Calculated properties

Crystal  Space group  Functional  Remark  Heat of formation [eV/atom]  measured
Mg3Zn3S2Se2Te2  C2  WC  -  -0.85  -
intermetallic Mg4AgCu  I422  DFT (PBEsol)  -  -0.12  -
Au6Sb3Te2Se  Cm  DFT (PBEsol)  -  -0.04  -
magnesium cadmium mercury sulfide (MgCdHgS3)  P-4m2  DFT (PBEsol)  -  -0.75  -
Cd3Sc3As3SeS2  Cm  r²SCAN+D3(BJ)  doubtful: it includes the strain energy of another functional's geometry  -0.99  -
Cu2CdGeSSe3  Cm  BEEF-vdW  -  -0.37  -
magnesium lead tin selenide (MgPb2Sn2Se5)  Imm2  DFT (PBEsol)  -  -0.61  -
La3Y3Bi3Te2Se  Cm  DFT (PBEsol)  -  -1.33  -
intermetallic Cu3Sn  I4/mmm  r2SCAN meta-GGA  -  0.07  Cu3Sn (ε): formation enthalpy -30 kJ/mol
Ti3Ir2NiGa2Al  Amm2  DFT-LDA  doubtful: it includes the strain energy of another functional's geometry  -0.79  -
cesium sodium iodide (CsNa2I3)  P-3m1  PET-OMAD-S (machine-learned potential)  -  -1.45  -
magnesium cadmium zinc telluride (MgCdZn2Te4)  P3m1  WC  doubtful: it includes the strain energy of another functional's geometry  -0.48  -
intermetallic ZrNi2Zn3  P6/mmm  DFT-LDA  -  -0.38  -
Cu2CoSiS4  I-42m  SevenNet-l3i5 (machine-learned potential)  not the ground state  -0.41  -
intermetallic Pd4Mg3Al  I4/mmm  DFT (PBEsol)  -  -0.77  -
scandium indium gallium nitride (ScIn2GaN4)  C2/m  DFT (PBEsol)  -  -0.45  -